{"formula": "orthorhombic perovskite strontium stannate", "sg": "Pnma", "xc": "HSE06 (on a learned potential's structures, which DFT didn't relax again where its forces were small, with any size correction from that potential's own relaxations, and in HSE06's lattice)", "V_O diffusion barrier E_mig for transport in all three directions at the HSE06 level [eV]": 0.68}
{"formula": "LN-type zinc metastannate", "xc": "HSE06 (on a learned potential's structures, which DFT didn't relax again where its forces were small, with any size correction from that potential's own relaxations, and in HSE06's lattice)", "remark": "here with no correction for the supercell's size", "V_O diffusion barrier E_mig for transport in all three directions at the HSE06 level [eV]": 0.95}
{"formula": "4H-barium manganite", "xc": "a search for hops corrected in HSE06 (with a learned potential, which alone relaxed some or all structures)", "remark": "here with no correction for the supercell's size", "V_O diffusion barrier E_mig for transport in all three directions at the HSE06 level [eV]": 1.35}
{"formula": "titanium tin oxide TiSnO₄", "sg": "Cmmm", "xc": "HSE06 (on a learned potential's structures, which DFT didn't relax again where its forces were small, with any size correction from that potential's own relaxations, and in HSE06's lattice)", "remark": "here with no correction for the supercell's size", "V_O diffusion barrier E_mig for transport in all three directions at the HSE06 level [eV]": 2.00}
{"formula": "zirconium titanate", "sg": "P2/c", "xc": "HSE06 (on a learned potential's structures, which DFT didn't relax again where its forces were small, with any size correction from that potential's own relaxations, and in HSE06's lattice)", "remark": "here with no correction for the supercell's size", "V_O diffusion barrier E_mig for transport in all three directions at the HSE06 level [eV]": 0.82}
{"formula": "yttrium vanadium oxide Y₅V₂O₁₂", "sg": "P1̄", "xc": "a search for hops corrected in HSE06 (with a learned potential, which alone relaxed some or all structures)", "remark": "here with no correction for the supercell's size", "V_O diffusion barrier E_mig for transport in all three directions at the HSE06 level [eV]": 1.72}
{"formula": "monoclinic aluminum niobate", "sg": "C2/m", "xc": "HSE06 (on a learned potential's structures, which DFT didn't relax again where its forces were small, with any size correction from that potential's own relaxations, and in HSE06's lattice)", "remark": "here with no correction for the supercell's size", "V_O diffusion barrier E_mig for transport in all three directions at the HSE06 level [eV]": 1.93}
{"formula": "barium lutetium oxide Ba₃Lu₄O₉", "sg": "R32", "xc": "a search for hops corrected in HSE06 (with a learned potential, which alone relaxed some or all structures)", "remark": "here with no correction for the supercell's size", "V_O diffusion barrier E_mig for transport in all three directions at the HSE06 level [eV]": 0.59}
{"formula": "tetragonal strontium hafnate", "xc": "HSE06 (on a learned potential's structures, which DFT didn't relax again where its forces were small, with any size correction from that potential's own relaxations, and in HSE06's lattice)", "remark": "here with no correction for the supercell's size", "V_O diffusion barrier E_mig for transport in all three directions at the HSE06 level [eV]": 0.57}
{"formula": "MnO₇SbY₂", "sg": "Imma", "case": "ion: O, by: vacancy, directions: 3", "xc": "a search for hops corrected in HSE06 (with a learned potential, which alone relaxed some or all structures)", "remark": "here with no correction for the supercell's size", "V_O diffusion barrier E_mig for transport in all three directions at the HSE06 level [eV]": 1.57}
{"formula": "LiNbO3-type ZnTiO3", "sg": "R3c", "case": "ion: O, by: vacancy, directions: 3", "xc": "HSE06 (on a learned potential's structures, which DFT didn't relax again where its forces were small, with any size correction from that potential's own relaxations, and in HSE06's lattice)", "V_O diffusion barrier E_mig for transport in all three directions at the HSE06 level [eV]": 0.95}
{"formula": "α-bismuth tetratitanate", "case": "ion: O, by: vacancy, directions: 3", "xc": "a search for hops corrected in HSE06 (with a learned potential, which alone relaxed some or all structures)", "remark": "here with no correction for the supercell's size", "V_O diffusion barrier E_mig for transport in all three directions at the HSE06 level [eV]": 1.04}
{"formula": "lithium triniobate", "sg": "P2₁/c", "xc": "HSE06 (on a learned potential's structures, which DFT didn't relax again where its forces were small, with any size correction from that potential's own relaxations, and in HSE06's lattice)", "remark": "here with no correction for the supercell's size", "V_O diffusion barrier E_mig for transport in all three directions at the HSE06 level [eV]": 1.31}
{"formula": "LaY3O6", "sg": "Ia-3", "xc": "HSE06 (on a learned potential's structures, which DFT didn't relax again where its forces were small, with any size correction from that potential's own relaxations, and in HSE06's lattice)", "remark": "here with no correction for the supercell's size", "V_O diffusion barrier E_mig for transport in all three directions at the HSE06 level [eV]": 0.71}
{"formula": "Hf7ZrO16", "sg": "I-4m2", "xc": "a search for hops corrected in HSE06 (with a learned potential, which alone relaxed some or all structures)", "remark": "here with no correction for the supercell's size", "V_O diffusion barrier E_mig for transport in all three directions at the HSE06 level [eV]": 0.53}
{"formula": "titanium vanadium oxide Ti₂VO₆", "sg": "P4₂/mnm", "xc": "HSE06 (on a learned potential's structures, which DFT didn't relax again where its forces were small, with any size correction from that potential's own relaxations, and in HSE06's lattice)", "remark": "here with no correction for the supercell's size", "V_O diffusion barrier E_mig for transport in all three directions at the HSE06 level [eV]": 1.63}
{"formula": "gadolinium scandate", "sg": "Pnma", "case": "ion: O, by: vacancy, directions: 3", "xc": "a search for hops corrected in HSE06 (with a learned potential, which alone relaxed some or all structures)", "remark": "here with no correction for the supercell's size", "V_O diffusion barrier E_mig for transport in all three directions at the HSE06 level [eV]": 0.59}
{"formula": "copper(II) gallate", "sg": "I4₁/amd", "case": "ion: O, by: vacancy, directions: 3", "xc": "a search for hops corrected in HSE06 (with a learned potential, which alone relaxed some or all structures)", "V_O diffusion barrier E_mig for transport in all three directions at the HSE06 level [eV]": 0.75}
{"formula": "pyrochlore samarium stannate", "xc": "a search for hops corrected in HSE06 (with a learned potential, which alone relaxed some or all structures)", "remark": "here with no correction for the supercell's size", "V_O diffusion barrier E_mig for transport in all three directions at the HSE06 level [eV]": 0.80}
{"formula": "calcium hafnium oxide Ca₂Hf₇O₁₆", "sg": "R3̄", "xc": "a search for hops corrected in HSE06 (with a learned potential, which alone relaxed some or all structures)", "V_O diffusion barrier E_mig for transport in all three directions at the HSE06 level [eV]": 2.06}
{"formula": "wolframite-type magnesium tungstate", "case": "ion: O, by: vacancy, directions: 3", "xc": "a search for hops corrected in HSE06 (with a learned potential, which alone relaxed some or all structures)", "remark": "here with no correction for the supercell's size", "V_O diffusion barrier E_mig for transport in all three directions at the HSE06 level [eV]": 2.85}
{"formula": "LuZnFeO4", "sg": "P21/m", "case": "ion: O, by: vacancy, directions: 3", "xc": "HSE06 (on a learned potential's structures, which DFT didn't relax again where its forces were small, with any size correction from that potential's own relaxations, and in HSE06's lattice)", "remark": "here with no correction for the supercell's size", "V_O diffusion barrier E_mig for transport in all three directions at the HSE06 level [eV]": 1.55}
{"formula": "lithium neptunium oxide Li₄NpO₅", "sg": "I4/m", "xc": "HSE06 (on a learned potential's structures, which DFT didn't relax again where its forces were small, with any size correction from that potential's own relaxations, and in HSE06's lattice)", "V_O diffusion barrier E_mig for transport in all three directions at the HSE06 level [eV]": 1.29}
{"formula": "LaTmO3", "sg": "Pnma", "xc": "a search for hops corrected in HSE06 (with a learned potential, which alone relaxed some or all structures)", "remark": "here with no correction for the supercell's size", "V_O diffusion barrier E_mig for transport in all three directions at the HSE06 level [eV]": 0.49}